With r2SCAN+rVV10, we obtain for Ga in place of Al at the 180° domain wall on (11-20) in wurtzite AlN (the armchair inversion boundary, charge 0, one defect per 107 Å² of wall) a minimum bond length at Ga in the minimum-energy configuration at the domain wall of 1.94 angstrom, a Bader charge on Ga at the lowest-energy domain-wall site of 1.66 e, a shortest Ga bond length in the preferred domain of 1.94 angstrom and an AIM charge of Ga (Bader partitioning) in the domain of lowest energy of 1.66 e.